DFT results

* Y2GeAs (Cmcm): r²SCAN+rVV10 net magnetic moment 0.00 μB/atom
* SnZrTe3 (Pnma): r²SCAN+rVV10 formation energy -0.72 eV/atom
* BeCa2AsP (Cmc21): r²SCAN+rVV10 volume 21.8 Å³/atom
* V2O5As (C2/m): r²SCAN density 4.45 g/cm³, energy above competing phases 216 meV/atom, cohesive energy 5.33 eV/atom, states at Fermi level 0.30 per eV per atom
* ULa2Te4 (I-42d): r²SCAN+rVV10 density 7.73 g/cm³, energy above competing phases 25 meV/atom, cohesive energy 5.08 eV/atom, states at Fermi level 0.64 per eV per atom
* thorium titanate (C2/m): r²SCAN for the defects, against the other code's G0W0 band edges p-type doping limit above G0W0's valence-band top 2.00 eV, n-type doping limit below G0W0's conduction-band bottom -0.07 eV
* Be2Zr2Mg (P4/mbm): r²SCAN formation energy -0.07 eV/atom
* BaMnO3 (Pm-3m): r²SCAN+U calculated band gap 0.62 eV
* Bi2Ni2CoS2 (C2/m): r²SCAN density 8.54 g/cm³, energy above competing phases 49 meV/atom, cohesive energy 3.76 eV/atom, states at Fermi level 0.29 per eV per atom
* BaZnSe2O6 (P21/c): HSE calculated band gap 5.24 eV; vs expt.: BaZnSe2O6 (monoclinic): optical gap = 3.8 eV
* CdLi6Cl8 (Fm-3m): r²SCAN+rVV10 bulk modulus 33 GPa
* Ag2SiTe3 (Imm2), (010) surface: RPA, on RPBE's structures (remark: relaxed again to a volume 9% larger than its try's) adsorption energy of CO in the RPA 0.03 eV
* barium manganate(V) (R-3m): r²SCAN+rVV10 shear modulus 38 GPa, Young's modulus 100 GPa
* AgLaBaSe3 (Cmcm): r²SCAN+rVV10 density 6.01 g/cm³, energy above competing phases -30 meV/atom, cohesive energy 4.82 eV/atom
* TiSc8Si7O28 (Cm), no spin: r²SCAN0 density 3.44 g/cm³
* Pt3BaLi2 (P6/mmm): r²SCAN formation energy -0.78 eV/atom
* Au2Sr (Imma): r²SCAN bulk modulus 58 GPa
* Pd2AgSe3 (P-3m1): the study of doping limits (r²SCAN, against HSE06's band edges) p-type doping limit above the valence-band top 0.21 eV
* MoZn3N4 (Pmn21): HSE calculated least direct gap 3.68 eV, density 5.93 g/cm³, energy above competing phases -69 meV/atom
* CoMgOS(11-22) surface (P63mc): r²SCAN+rVV10 (remark: may be polar) surface energy 1.11 J/m2
* gadolinium ruthenate(211) surface (Fd-3m), on: cation: r²SCAN (remark: with the NH3 split) adsorption energy of NH3 on a metal or metalloid ion -2.11 eV, adsorption energy of H2O on a metal or metalloid ion less that of NH3 0.57 eV
* SnCaBa4Si8B4O28 (Fmm2): PBE0 calculated least direct gap 5.41 eV, density 3.78 g/cm³, energy above competing phases 22 meV/atom
* Pt5Pr (P6/mmm): r²SCAN+rVV10 share of the equilibrium shape on {0001} 4.9 %
* Hf3InN (Cmcm): r²SCAN+rVV10 shear modulus 87 GPa, Young's modulus 220 GPa
* Zn4Co2Ti5 (Pbam): r²SCAN density 6.47 g/cm³, energy above competing phases 15 meV/atom, cohesive energy 3.83 eV/atom, states at Fermi level 0.50 per eV per atom
* Al3Fe3Mn2 (Cm): r²SCAN largest atomic moment 3.43 μB, magnetisation 0.00 T, size of the spin polarisation at Fermi level 0.00 %, lead of parallel spins over the best other order -21 meV per magnetic atom
* BiSm3O6(0001) surface (R-3): r²SCAN+rVV10 (remark: 4f levels left out) semilocal electron affinity 0.66 eV, semilocal ionisation energy 3.74 eV
* TiAg2TeO6 (R3): r²SCAN calculated band gap 1.31 eV
* CuTmAs2 (P4/nmm): r²SCAN density 8.78 g/cm³, energy above competing phases -14 meV/atom, states at Fermi level 0.19 per eV per atom
* CuLiTe (F-43m): HSE calculated band gap 1.99 eV
* tetragonal NaTaO3 (P4/mbm): r²SCAN+rVV10, without spin-orbit coupling, over all directions mean electron effective mass 0.46 m_e
* La2ReO5 (I4/m): HSE06 with spin-orbit coupling where it matters, at 300 K density-of-states mass of the electrons in HSE06 2.92 mₑ